Calculated properties

Calculations on a Hf₃Ge₂/Ge(110) Schottky contact with r²SCAN with HSE06 band edges yield an E_c − E_F at the interface of 0.399 eV and an E_F − E_v at the interface of 0.254 eV.
Calculations on NiAl(110) on a rock salt-structured ZrN(001) substrate with r²SCAN+rVV10 yield an interfacial work of separation of 2.35 J m-2, a work of adhesion (capped at twice the metal surface energy) of 2.35 J m-2, an equilibrium contact angle of 79.8 ° and an interlayer distance at the interface of 2.39 Å.
With r²SCAN+rVV10, we obtain for HfNBr on PtSe2 an E_b of 13.6 meV/Å^2, a van der Waals gap of 3.55 Å and an interface dipole barrier of -0.109 eV.
With r²SCAN+rVV10 with HSE06 band edges, we obtain for Ir(111) [Fm3̄m] on top of SiC₂N₄(111) [Pn3̄m] (remark: this method failed a lab check: a barrier's change between two metals on one substrate) an E_c − E_F at the interface of 2.96 eV and an E_F − E_v at the interface of 2.60 eV.
Calculations on chalcopyrite CdSnP2 in I-42d (carriers: holes) with HSE06 with spin-orbit coupling where it matters, averaged at 300 K, over all directions yield a direction-averaged hole mass from HSE06 of 0.44 mₑ.
Calculations on I41/amd Mo2N(001) on Fm-3m PbSe(100) with r²SCAN+rVV10 (remark: this method failed a lab check: work of separation) yield an interfacial work of separation of 1.47 J m-2.
With r²SCAN+rVV10 with HSE06 band edges, we obtain for a Sb₂Se₃(100) [Pnma]/Ag₂SeO₄(011) [Fddd] stack a ΔE_v (Sb₂Se₃ relative to Ag₂SeO₄) of 0.628 eV and a ΔE_c (Sb₂Se₃ relative to Ag₂SeO₄) of -0.0657 eV.
With r²SCAN+rVV10, we obtain for a film of CdSe(110) [F4̄3m] on Cu₂ZnGeS₄(110) [I4̄2m] an interfacial work of separation of 0.692 J m-2, a shortest distance across the interface of 2.31 Å and a potential step due to the interface dipole of -0.0471 eV.
Calculations on RuAl(110) on an Al₂O₃(0001) (corundum type) substrate with r²SCAN+rVV10 (remark: this method failed a lab check: a work of adhesion's change between two substrates) yield an interfacial work of separation of 1.38 J m-2, a work of adhesion (capped at twice the metal surface energy) of 1.38 J m-2 and an equilibrium contact angle of 119 °.
With r²SCAN+rVV10, we obtain for two-layer LuHCl (remark: this method failed a lab check: normal stiffness) an out-of-plane interlayer force constant per unit area of 47.5 GPa/nm.
With r²SCAN+rVV10, we obtain for a film of Li(100) [Im3̄m] on LaSn₃(100) [Pm3̄m] an interfacial work of separation of 1.99 J m-2, a shortest distance across the interface of 2.78 Å and a contact potential difference (CPD) of -1.47 eV.
With r²SCAN+rVV10, we obtain for P4/mbm Nb3Si2(100) on P42/mnm IrO2(100) an interfacial work of separation of 4.63 J m-2, a shortest distance across the interface of 1.74 Å and a contact potential difference (CPD) of -2.75 eV.
With r²SCAN+rVV10, we obtain for a film of Ba₃P₄(010) [Fdd2] on BaO(100) [Fm3̄m] an interfacial work of separation of 0.504 J m-2, a shortest distance across the interface of 2.53 Å and a potential step due to the interface dipole of 0.723 eV.
With r²SCAN+rVV10, we obtain for a film of BaNbO₃(100) [Pm3̄m] on TiN(100) [Fm3̄m], fit 2 an interfacial work of separation of 1.40 J m-2, a shortest distance across the interface of 2.19 Å and a contact potential difference (CPD) of -0.503 eV.
With r²SCAN+rVV10, we obtain for a film of WSi₂(001) [I4/mmm] on GaS(0001) [P6₃/mmc] a shortest distance across the interface of 3.02 Å and a potential step due to the interface dipole of 0.154 eV.
With r²SCAN+rVV10, we obtain for a film of As(0001) [R3̄m] on CdTe(110) [F4̄3m] (remark: this method failed a lab check: work of separation) an interfacial work of separation of 0.230 J m-2.